[rVV10] C8H10 in P2_1/c, no. 14, pressure: 1 GPa: average electron effective mass = 1.92 mₑ
[r2SCAN meta-GGA] Ba4SnGe3O12 in P1, no. 1, ε_biax = -2% in the (001) plane: theoretical band gap = 3.48 eV
[GW (G0W0 from HSE06)] C16H2Br2F10N4 in P-1, at 4 GPa: theoretical band gap = 4.13 eV
[HSE06 hybrid DFT] K2SCl4Br2 in I4/mmm, no. 139: theoretical minimum direct energy gap = 2.859 eV, hole eff. mass (directional harmonic avg.) = 1.337 mₑ
[r2SCAN+D3(BJ)] TaW3Se8 in Imm2, no. 44, uniaxial [100] strain of +1%: theoretical band gap = 0.00 eV
[r2SCAN meta-GGA] Zr2AgNi3In2 in P-4m2, no. 115, uniaxial [001] strain of -3%: unit-cell parameter a = 4.545 Å, cell length c = 6.315 Å, mass per unit volume = 8.862 g/cm^3, average nearest-neighbor distance ⟨dNN⟩ = 2.733 Å, shortest Ni–neighbor distance in the first coordination shell = 2.699 Å, longest Ni bond length in the first coordination shell = 3.214 Å
[vdW-DF-cx] Ca4BiTe2Br in Cmme (remark: doubtful: it includes the strain energy of another functional's geometry): E_f = -1.63 eV/atom
[HSE06 hybrid DFT] Sr2HgAsSb in Cmc2_1, no. 36, ε_biax = +0.5% in the (001) plane: theoretical minimum direct energy gap = 0.456 eV, total energy per atom referenced to zero strain = 0.366 meV atom⁻¹, mean biaxial stress (tension positive) = 0.417 GPa
[evGW@r2SCAN] Cd3Mg3SSe5 in P3m1: theoretical band gap = 2.76 eV
[PET-OMAD-S (machine-learned potential)] Ti6NiAl in Pm-3, no. 200, ε_biax = +1% in the (001) plane: atomic volume = 15.4 Å^3/atom
[BLYP] Sr2LaTaO6 in R-3, no. 148: theoretical band gap = 3.69 eV
[rVV10] C6H8As2 in P21/c, at 4 GPa: average electron effective mass = 0.47 mₑ
[rSCAN] Cs2NaYbCl6 in Fm-3m, no. 225, (001) plane strained biaxially by +2.4%, remaining dimensions unchanged: average electron effective mass = 0.40 mₑ
[DFT-LDA] Sc2FeGa4Ge2 in I4/mmm (remark: doubtful: it includes the strain energy of another functional's geometry): E_f = -0.55 eV/atom
[SevenNet-l3i5 (machine-learned potential)] Mn5HgSe3Te3 in P3m1, no. 156 (remark: without LO-TO splitting): highest Γ-point phonon frequency = 204 cm-1
[SevenNet-0 (machine-learned potential)] TiMo2TaSi4 in Pmm2, no. 25, ε_biax = -2.4% in the (100) plane: atomic volume = 15.3 Å^3/atom